DFT results

formula	case	theory	remark	result
amorphous oxide of Ga and Zn in the atomic ratio 1:1	36 Ga atoms, pristine, quenched model 3	LAK on r²SCAN geometries	such values missed their lab check; a learned potential made the glass	mean absolute C_Q(⁷¹Ga) (all sites) 16.5 MHz; mean gallium-71 quadrupolar coupling magnitude C_Q for the 28 atoms with 4 oxygen nearest neighbours 15.6 MHz; mean gallium-71 quadrupolar coupling magnitude C_Q for the 8 atoms with 5 oxygen nearest neighbours 19.7 MHz
amorphous In-Ga oxide (In:Ga = 1:1)	36 Ga atoms, defect-free, quenched sample 6	LAK on r²SCAN geometries	such values missed their lab check; a learned potential made the glass	mean absolute C_Q(⁷¹Ga) (all sites) 17.7 MHz; mean gallium-71 quadrupolar coupling magnitude C_Q for the 17 atoms with 4 oxygen nearest neighbours 17.0 MHz; mean gallium-71 quadrupolar coupling magnitude C_Q for the 17 atoms with 5 oxygen nearest neighbours 18.1 MHz
amorphous In-Ga-Zn oxide (In:Ga:Zn = 3:2:1)	24 Ga atoms, defect-free, quenched sample 3	r²SCAN with semicore states	such values missed their lab check; a learned potential made the glass	mean absolute C_Q(⁷¹Ga) (all sites) 18.0 MHz; mean gallium-71 quadrupolar coupling magnitude C_Q for the 14 atoms with 4 oxygen nearest neighbours 18.6 MHz; mean gallium-71 quadrupolar coupling magnitude C_Q for the 10 atoms with 5 oxygen nearest neighbours 17.0 MHz
amorphous oxide of Ga and Zn in the atomic ratio 1:5	12 Ga atoms, pristine, quenched model 4	r²SCAN with semicore states	such values missed their lab check; a learned potential made the glass	mean absolute C_Q(⁷¹Ga) (all sites) 16.5 MHz